DFT results

PET-MAD-S 1.6 (machine-learned potential) run on IrSbS (Pmn21) finished: modulus of rigidity (Hill average) = 78.84 GPa, Hill-averaged Young's modulus = 196.1 GPa, Poisson's ratio from the Hill-averaged bulk and shear moduli = 0.243, v_L (polycrystal) = 4.865 km/s, speed of sound (shear waves, polycrystal) = 2.833 km/s, elastic Debye temperature θ_D = 347.6 K
rev-vdW-DF2 run on (110) cubic trisodium bismuthide surface, 5.4 Å film (remark: doubtful: it includes the strain energy of another functional's geometry) finished: surface energy = 0.35 J m⁻²